We ran HSE06 on r2SCAN geometries on an O atom (bonded to 2 In and 2 Ga; to 1 In and 2 Ga without the defect; 3.50 Å from the defect) at an O vacancy (charge +2; the missing O was bonded to 1 In and 2 Ga; nearest metals Ga at 2.0 Å, Ga at 2.1 Å, In at 2.2 Å, Ga at 3.2 Å and In at 3.2 Å) in amorphous indium gallium oxide with an atomic In:Ga ratio of 3:1 (remark: such values missed their lab check; a learned potential made the glass) and found that its ¹⁷O quadrupole coupling C_Q (eQV_zz/h) is -2.77 MHz.
When C solute at the (20-21)[1-210] symmetrical tilt grain boundary in hcp Ru (one solute atom per 0.72 nm²) is calculated with RPBE (remark: only its sign in r2SCAN was checked against measurements), the Rice-Wang change in work of separation per solute atom, solute at its most stable site on either fracture surface (negative if embrittling) is -0.79 eV.
When the gas-phase DEA channel TiF₄(thf) + e⁻ → TiF₄⁻ + THF (thf: tetrahydrofuran) is calculated with ωB97M-V//ωB97X-D3(BJ) (remark: not checked against measurements), the thermochemical reaction threshold ΔE(0 K) is -1.02 eV.
When a shorted metal-ferroelectric-metal structure of Pca2_1 Hf₀.₅Zr₀.₅O₂(001) with W-terminated WN(0001) as top and bottom electrodes (8 cation planes thick, ordered alloy, NiAs-type WN strained to fit the film, abrupt single-domain model, polarization counted from cubic fluorite) is calculated with r2SCAN+rVV10 (remark: this method missed its lab check; the electrode is strained by up to 7.2%; includes any change in the interface's bonding), the change in electron barrier height on polarisation reversal (pointing away from the electrode minus towards it) is 0.05 eV, the ferroelectric modulation of the electron barrier height after scaling to a thick film (polarisation away from minus towards the electrode) is 0.05 eV and the effective screening length λ is 0.004 Å.
We ran HSE06 on N substituting for O, with extra H, close to the interface of amorphous Al₂O₃ with bixbyite-type In₂O₃(001) (7.2 Å into the bixbyite In2O3 from interface 1) (remark: one site in one model) and found that its total spin magnetisation in charge state 0 is 0.00 Bohr magnetons.
When a Ru atom (bonded to 4 O) of intact adsorbed RuO4 on F-terminated m-HfO₂(-111) (18.3 F nm⁻²) (coverage 0.76 per nm²) is calculated with PBEsol ΔSCF on r2SCAN+rVV10 geometries (remark: its lab check passed, but had no case like this; the surface is metastable, as it has a lower form; its calibration, in a metal, may not carry over; a bond of the surface opens; less sure, as electrons probably drifted into a level that the hole pulls down; functionals disagree widely; less sure for a transition metal in a compound), the Ru 3d5/2 BE (vs. E_vac of the adsorbate-free surface, one-point calibration to experiment) is 294.37 eV.
When thermal ALD of Al3Ti on Al-terminated Al3Ti(110) from Ti(N(CH3)2)2Cl2, then Al(C2H5)3 (doses: 10 Pa for 2 s then 100 Pa for 10 s, with 5 s purges) is calculated with a mean-field microkinetic model on rev-vdW-DF2 (worse than guessing on published processes) (remark: this model missed its lab check; growth from the precursor alone may be false; the model has no sink for the precursor's carbon, so any that stays limits growth; saturation is unsure, as dense layers rebuild the surface; no growth of Al3Ti, with solid C favoured; that may be false, as this functional puts deposition too far uphill; not yet steady), the net growth per cycle of aluminum at a deposition temperature of 300 °C is 0.00 atoms/nm² and the net growth per cycle of titanium at a deposition temperature of 300 °C is 0.00 atoms/nm².
We ran r2SCAN+rVV10 on a freestanding (001)-oriented brookite (Pbca) TiO₂ film 6 cation layers thick (indexed on a 9.2 × 5.4 × 5.1 Å cell, with 5 HF taken up on each face per 50 Å² cell) (remark: not checked against measurements; some molecules are loosely bound and turn easily; sensitive to the arrangement of H; the k-mesh can miss a band edge) and found that its mean ionization potential (IP) of the top and bottom surfaces is 7.71 eV, its EA (average of both surfaces) is 4.96 eV and its calculated band-gap energy (counting any surface states) is 2.76 eV.
We ran r2SCAN+rVV10 on the reaction Si-O + NH3 → Si-NH2 + H-O of one molecule with one Si-O bond in organosilica glass (SiCOH) with equimolar CH3 and Si (model composition Si₂₂C₂₂O₃₃H₆₆) (at one 1.62 Å bond picked as typical, with the attacked Si bonded to 3 O and 1 C, and the leaving O to 2 Si at an angle of 150° to the bond) (remark: the glass is a bond-switching model) and found that its zero-point vibrational energy correction for the pre-reactive complex with respect to the separated molecule and glass is 0.06 eV, its ZPE(TS) − ZPE(free gas) − ZPE(empty glass) is 0.03 eV and its ΔZPE of reaction (vs. free molecule + bare glass) is 0.06 eV.
When the reaction CH3CH(CH3)NCCH2* → CH3C(CH3)NCCH2* + H* on Ni/Si-terminated NiSi(111) is calculated with harmonic transition-state theory on r2SCAN+rVV10//rev-vdW-DF2 (remark: the same calculation in rev-vdW-DF2 missed its lab check on barriers), the log₁₀ of the forward rate constant kf (s⁻¹) at 200 °C is 3.0, the log₁₀ of the forward rate constant kf (s⁻¹) at 300 °C is 4.8, the log₁₀ of the forward rate constant kf (s⁻¹) at 400 °C is 6.1, the log10 of the reverse rate constant in s⁻¹ at 300 °C, per site at unit coverages is 3.5 and the base-10 logarithm of the reactive sticking coefficient at 300 °C is 0.0.
We ran rev-vdW-DF2//r2SCAN+rVV10 on Ta(NMe2)5 adsorbed on amorphous InGaZnO4 with 6.9 OH per nm² (coverage 0.86 per nm², intact) (remark: not checked against measurements; one small patch, and a learned potential made the glass; the surface is metastable, as it has a lower form; at best metastable, as a reacted form is lower in r2SCAN+rVV10) and found that its Ead (negative values indicate attraction to the surface) is -1.51 eV.
When a slab model of the orthorhombic Pca21 Hf₀.₅Zr₀.₅O₂ (100) surface (free-standing, 6 cation layers) (polar axis c, Hf and Zr in alternate planes, 1×2 cell, bare, doped with 2 N for O and 1 O vacancy per 51 Å² cell, dopants in the middle layers) is calculated with r2SCAN+rVV10 (remark: not checked against measurements; the doped film is only metastable), the dissolution energy of N from NH₃ with formation of H₂O is 3.351 eV per N.
We ran r2SCAN on an In atom (bonded to 5 O; to 6 O without the defect; 2.42 Å from the defect) at an O vacancy (charge +2; the missing O was bonded to 2 In and 1 Zn; nearest metals In at 2.1 Å, In at 2.4 Å, Zn at 2.7 Å, Ga at 3.1 Å and Zn at 3.4 Å) in amorphous oxide with a metal composition of In:Ga:Zn = 2:1:2 (remark: such values missed their lab check, which had only other elements; a learned potential made the glass) and found that its C_Q(¹¹⁵In) is -252 MHz and its asymmetry parameter η of the electric field gradient tensor is 0.18.
We ran RPA@PBEsol//r2SCAN+rVV10 on the reaction O(surface) + H2S(g) → S(surface) + H2O(g) on initially bare bixbyite In2O3(111), after replacing 6.8 O per nm² by S (1.78 nm² cell) (remark: not checked against measurements) and found that its average reaction energy from zero to this coverage is -0.82 eV.
When the Sb_Ir defect 0.8 Å beneath the Si-terminated (011) surface of IrSi (axes b < a < c, Sb relaxes off the site) is calculated with BEEF-vdW on rescaled rev-vdW-DF2 geometries (remark: the same calculation in rev-vdW-DF2 missed its lab check on pure metals; metastable, as the impurity lies lower away from the site; reference state: a whole plane shifted sideways, so it may depend on the slab's size; reference state: metastable, as a structure with a displaced host atom lies lower), the seg. energy (ref. like site at depth 3.5 Å, negative favors this site) is -2.11 eV.
We ran optB88-vdW//rev-vdW-DF2 on SiCl₃ adsorbed on the Si-terminated NbSi₂(10-12) surface (remark: the same calculation in rev-vdW-DF2 missed its lab check) and found that its ΔEf (vs. HCl(g), SiH₄(g), H₂(g)) is -3.36 eV.
We ran LAK on Mg3Ru2 (P4132) (r2SCAN structure) and found that its average Fermi velocity is 3.11 ×10⁵ m/s.
When an isolated neutral Al–Mo atom pair (lowest electronic state found, classical scattering by the repulsive part of the potential, by centre-of-mass energy) is calculated with scalar-relativistic Hartree-Fock (remark: not checked against measurements), the momentum-transfer cross section at 100 eV is 3.82 Å², the momentum-transfer cross section at 300 eV is 2.21 Å², the momentum-transfer cross section at 1000 eV is 1.06 Å² and the momentum-transfer cross section at 3000 eV is 0.502 Å².
We ran r2SCAN on the potassium rhodium arsenide KRh₂As₂ (#139) and found that its unit cell dimension a is 4.000 Å and its c is 13.430 Å. Experiment gives it a = 3.987, c = 13.267 Å (ThCr2Si2 type, X-ray diffraction).
When the Mn–S bond in gas-phase MnS is calculated with B2GP-PLYP-D3(BJ)//ωB97X-D3(BJ) (remark: not checked against measurements), the bond dissociation energy at 0 K is 2.66 eV.
We ran r2SCAN+rVV10//rev-vdW-DF2 on the loss of one H atom from adsorbed CHCHCH to the Hf/N-terminated HfN(100) surface, leaving CHCHC* and H* (remark: the same calculation in rev-vdW-DF2 missed its lab check; the program warned about an electronic state; a much lower path may exist) and found that its Ea from the adsorbed reactant is 1.68 eV.
We ran r2SCAN + SOC on the silver oxide Ag₃O (#162) (r2SCAN structure) (remark: it has a gap, or nearly one, in some functional, so may be no metal) and found that its areal ballistic conductance for transport normal to the (0001) plane is 0.134 ×10¹⁵ S/m², its areal ballistic conductance for transport normal to the (10-10) plane is 0.112 ×10¹⁵ S/m², its areal ballistic conductance for transport normal to the (11-20) plane is 0.112 ×10¹⁵ S/m² and its areal ballistic conductance for transport normal to the (10-11) plane is 0.123 ×10¹⁵ S/m².
We ran r2SCAN on V_O–N complex near the a-SiO₂/a-InGaZnO₄ interface, model 2 (0.4 Å into the amorphous SiO2 from interface 1) (remark: one site in one model; the same calculation in HSE06 missed its lab check) and found that its thermodynamic transition level ε(0/-1) relative to the valence band maximum of amorphous InGaZnO₄ is 0.59 eV.
We ran r2SCAN on diffusion of Ga-site Al via Ga vacancies in wurtzite gallium mononitride (#186) (path: the lowest for long-range travel within one plane, charge -3) (remark: a rival form or path lies close; not checked against measurements) and found that its activation volume for migration (positive when the barrier increases with pressure) is -3.3 Å³, its strain derivative of the migration barrier for biaxial strain in the (001) plane (tensile positive) is 77 meV/%, its smallest signed change in migration barrier per unit tensile strain over all orientations, uniaxial stress along [100] is -25 meV/% and its upper limit over orientations of the slope of hopping barrier versus tensile strain, uniaxial loading along [100] is 128 meV/%.